Computed values

## dangling bond on a silicon atom with two Si and one O nearest neighbors, in the vicinity of the HfO$_{2}$/Si(001) interface, 0.4 Å into the Si from interface 1, the upper (001) face of Si against HfO2, total charge 0, reaction: Si• + HCl → Si-Cl + H
HSE06 results
remark: one path at one site in one model; the released atom ends up bonded, not free; an end point may not be fully relaxed; more than one step, with one saddle converged; the path dips below its start; not checked against measurements
forward reaction barrier: 0.13 eV

## Ge DB backed by three Ge atoms near the Ge(001)/GeO$_{2}$ interface, 0.9 Å into the Ge from interface 1, total charge 0, reaction: Ge-H → bare Ge + H on a nearby anion
r²SCAN results
remark: one path at one site in one model; not checked against measurements
forward reaction barrier: 0.61 eV
energy of the transition state relative to the final state: 0.18 eV
reaction energy, ΔE: 0.42 eV

## O vacancy near the interface of SiO$_{2}$ on Si$_{0.5}$Ge$_{0.5}$(001) at the in-plane lattice constant of Si, 5.7 Å into the amorphous SiO2 from interface 1, total charge 0, reaction: Si-Si + a free H atom → Si• + H-Si, or a bridge of H
r²SCAN+rVV10 results
remark: one path at one site in one model; the start is hardly a minimum; not checked against measurements
forward reaction barrier: 0.01 eV
reaction energy, ΔE: -1.65 eV

## near-interface Si dangling bond with three O neighbours in SiO$_{2}$/Si(001) (model 2), 2.6 Å into the amorphous SiO2 from interface 1, total charge 0, reaction: Si-F + H2O → Si-OH + HF
r²SCAN+rVV10 results
remark: one path at one site in one model; not checked against measurements
forward reaction barrier: 1.52 eV
energy of the transition state relative to the final state: 0.82 eV
reaction energy, ΔE: 0.70 eV

## near-interface Ga dangling bond with three N back-bonds at SiO$_{2}$ on both polar faces of Al$_{0.25}$Ga$_{0.75}$N, 0.6 Å into the Al0.25Ga0.75N from interface 1, the metal face, (0001), of Al0.25Ga0.75N against SiO2, total charge 0, reaction: among the atoms of Ga-H + H2O, a step that breaks Ga-H, Ga-O and O-H and forms Al-O, Ga-O and H-H
r²SCAN results
remark: one path at one site in one model; a more direct path may be much lower; may include a change elsewhere in the stack; not checked against measurements
forward reaction barrier: 1.17 eV
energy of the transition state relative to the final state: 0.24 eV

## an N dangling bond (backed by two Si) near the interface of Si4O5N2 on Si(001), 3.7 Å into the amorphous Si4O5N2 from interface 2, total charge +1, reaction: N-H → bare N + H on a nearby anion
r²SCAN results
remark: one path at one site in one model; a carrier stays in the bands, so the reacting atoms have another charge; not checked against measurements
forward reaction barrier: 2.96 eV

## a regular Ga-O bond near the interface of amorphous SiO2 on β-Ga2O3(-201), 0.0 Å into the β-Ga2O3 from interface 1, total charge 0, reaction: Ga-O + HCl → Ga-Cl + H-O
r²SCAN results
remark: one path at one site in one model; the bonds that change differ from those named; not checked against measurements
forward reaction barrier: 1.40 eV
energy of the transition state relative to the final state: 1.58 eV
reaction energy, ΔE: -0.18 eV

## O vacancy near the interface of SiO$_{2}$ on the polar faces of GaN, 1.1 Å into the amorphous SiO2 from interface 2, the N face, (000-1), of GaN against SiO2, total charge 0, reaction: Si-Si + H2O → Si-OH + H-Si
r²SCAN results
remark: one path at one site in one model; an end point may not be fully relaxed; not checked against measurements
forward reaction barrier: 2.00 eV

## regular Si-Si bond adjacent to the SiO$_{2}$-on-relaxed-Si$_{0.25}$Ge$_{0.75}$(001) interface, 0.7 Å into the Si0.25Ge0.75 from interface 2, total charge 0, reaction: Si-Si + HF → Si-F + H-Si
RPBE results
remark: one path at one site in one model; an end point may not be fully relaxed; not checked against measurements
forward reaction barrier: 1.62 eV
energy of the transition state relative to the final state: 1.52 eV
reaction energy, ΔE: 0.10 eV

## regular O site near the interface between amorphous InGaZn$_{4}$O$_{7}$ and amorphous Al$_{2}$O$_{3}$ on top of it, 3.0 Å into the amorphous Al2O3 from interface 1, total charge +1, reaction: O-H → H on another O, sought towards the channel's middle
r²SCAN results
remark: one path at one site in one model; the top is that of the reactants' approach, before the bond breaks; not checked against measurements
forward reaction barrier: 0.32 eV
energy of the transition state relative to the final state: 1.62 eV

## twofold-coordinated N with a dangling bond (bonded to two Si) near Si$_{3}$N$_{4}$/GaN interfaces on polar GaN faces, 3.3 Å into the amorphous Si3N4 from interface 1, the Ga face, (0001), of GaN against Si3N4, total charge 0, reaction: N• + H2 → N-H + H
r²SCAN+rVV10 results
remark: one path at one site in one model; not checked against measurements
forward reaction barrier: 0.19 eV
energy of the transition state relative to the final state: 0.70 eV
reaction energy, ΔE: -0.51 eV

## dangling bond on a silicon atom with two Si and one O nearest neighbors, in the vicinity of the HfSiO$_{4}$/Si(001) interface, 0.6 Å into the Si from interface 2, the lower (001) face of Si against HfSiO4, total charge 0, reaction: Si-H → H in one of that atom's back bonds
r²SCAN results
remark: one path at one site in one model; the same calculation in HSE06 missed its lab check
forward reaction barrier: 2.02 eV
energy of the transition state relative to the final state: 0.09 eV
reaction energy, ΔE: 1.93 eV

## normal near-interface Si-O bond in the o-HfO$_{2}$(100) on a-SiO$_{2}$ system, 0.6 Å into the amorphous SiO2 from interface 1, total charge 0, reaction: Si-O + H2 → Si-H + H-O
r²SCAN results
remark: one path at one site in one model; may include a change elsewhere in the stack; not checked against measurements
forward reaction barrier: 2.83 eV
energy of the transition state relative to the final state: 0.57 eV
reaction energy, ΔE: 2.25 eV

## vacant O site near the interface of orthorhombic-phase HfO$_{2}$(100) on amorphous Al$_{2}$O$_{3}$, 0.7 Å into the amorphous Al2O3 from interface 1, total charge +1, reaction: H in the O vacancy → the vacancy + H on a nearby anion
HSE06 results
remark: one path at one site in one model; an end point may not be fully relaxed; not checked against measurements
forward reaction barrier: 3.53 eV

## regular Si-Ge bond near the interface of SiO2 on Ge(001), 0.2 Å into the amorphous SiO2 from interface 2, total charge 0, reaction: Si-Ge + H2O → Si-OH + H-Ge
RPBE results
remark: one path at one site in one model; not checked against measurements
forward reaction barrier: 0.90 eV
energy of the transition state relative to the final state: 0.80 eV
reaction energy, ΔE: 0.10 eV

## dangling bond on a germanium atom with two Ge and one O nearest neighbors, in the vicinity of the Al$_{2}$O$_{3}$/Ge(001) interface, 0.9 Å into the Ge from interface 1, the upper (001) face of Ge against Al2O3, total charge 0, reaction: Ge-H → bare Ge + H in a nearby bond
HISS results
remark: one path at one site in one model; the bonds that change differ from those named; not checked against measurements
forward reaction barrier: 2.32 eV
energy of the transition state relative to the final state: 1.72 eV
reaction energy, ΔE: 0.61 eV

## O vacancy near the SiO$_{2}$ interface on the polar faces of 4H-SiC (model 3), 0.6 Å into the amorphous SiO2 from interface 1, the Si face, (0001), of 4H-SiC against SiO2, total charge 0, reaction: Si-Si + H2 → Si-H + H-Si
HISS results
remark: one path at one site in one model; not checked against measurements
forward reaction barrier: 2.80 eV
energy of the transition state relative to the final state: 1.55 eV
reaction energy, ΔE: 1.25 eV

## dangling bond of As3≡Ga• type near the In$_{0.5}$Ga$_{0.5}$As(110)/Al$_{2}$O$_{3}$ interface, 1.2 Å into the In0.5Ga0.5As from interface 1, the upper (110) face of In0.5Ga0.5As against Al2O3, total charge 0, reaction: Ga-H → bare Ga + H in a nearby bond
HISS results
remark: one path at one site in one model; the bonds that change differ from those named; an end point may not be fully relaxed; not checked against measurements
forward reaction barrier: 1.71 eV
energy of the transition state relative to the final state: 0.48 eV
reaction energy, ΔE: 1.23 eV

## near-interface Ge dangling bond with two Si and one Ge back-bonds at SiO$_{2}$ on strain-relaxed Si$_{0.75}$Ge$_{0.25}$(001), 1.4 Å into the Si0.75Ge0.25 from interface 1, total charge 0, reaction: Ge• + H2O → Ge-OH + H
HSE06 results
remark: one path at one site in one model; the bonds that change differ from those named; the released atom ends up bonded, not free; more than one step, with one saddle converged; not checked against measurements
forward reaction barrier: 1.75 eV

## an N dangling bond (backed by two Si and one Ga) near the interface of Si3N4 on the polar faces of Al0.25Ga0.75N, 1.5 Å into the amorphous Si3N4 from interface 1, the metal face, (0001), of Al0.25Ga0.75N against Si3N4, total charge 0, reaction: N-H + H′2 → N-H′ + HH′
r²SCAN+rVV10 results
remark: one path at one site in one model; not checked against measurements
forward reaction barrier: 1.48 eV
energy of the transition state relative to the final state: 1.48 eV
reaction energy, ΔE: 0.00 eV

## Al$_{2}$O$_{3}$/Si(001) interface with a nearby oxygen vacancy, 0.5 Å into the amorphous Al2O3 from interface 2, the lower (001) face of Si against Al2O3, total charge +1, reaction: H in the O vacancy → the vacancy + H on a nearby anion
r²SCAN results
remark: one path at one site in one model; not checked against measurements
forward reaction barrier: 1.48 eV

## a Si dangling bond (backed by three C) near the interface of Al2O3 on 4H-SiC(0001), 0.9 Å into the 4H-SiC from interface 1, the Si face, (0001), of 4H-SiC against Al2O3, total charge 0, reaction: Si-H → bare Si + H on a nearby anion
RPBE results
remark: one path at one site in one model; the same calculation in HSE06 missed its lab check
forward reaction barrier: 2.24 eV
energy of the transition state relative to the final state: 0.07 eV
reaction energy, ΔE: 2.17 eV

## an O vacancy near the interface of amorphous Al2O3 on β-Ga2O3(-201), 6.0 Å into the β-Ga2O3 from interface 1, total charge +2, reaction: H in the O vacancy + H on a nearby anion → the vacancy + H2
r²SCAN results
remark: one path at one site in one model; not checked against measurements
forward reaction barrier: 1.14 eV
energy of the transition state relative to the final state: 0.56 eV
reaction energy, ΔE: 0.58 eV

## oxygen vacancy near the interface between a HfO$_{2}$/SiO$_{2}$ stack and Si$_{0.75}$Ge$_{0.25}$(001) strained to the silicon lattice, 0.3 Å into the Si0.75Ge0.25 from interface 1, the upper (001) face of Si0.75Ge0.25 against SiO2, total charge 0, reaction: Si-Si + H2 → Si-H + H-Si
r²SCAN+rVV10 results
remark: one path at one site in one model; not checked against measurements
forward reaction barrier: 2.37 eV
energy of the transition state relative to the final state: 1.55 eV
reaction energy, ΔE: 0.83 eV

## near-interface oxygen vacancy in a-La$_{2}$O$_{3}$/a-HfO$_{2}$, 0.5 Å into the amorphous HfO2 from interface 1, total charge +1, reaction: H in the O vacancy → the vacancy + H on a nearby anion
r²SCAN results
remark: one path at one site in one model; not checked against measurements
forward reaction barrier: 2.74 eV